First-principles data

r2SCAN run on baddeleyite-type HfO2, rhodium at the hafnium position, net spin 0 μB at charge -1 and 1 μB at charge -2 (remark: the carrier changes its orbital on the way; such barriers missed their lab check, and real ones can be far lower) finished: ΔE_b for e⁻ capture (Marcus), initial charge state -1 = 0.00 eV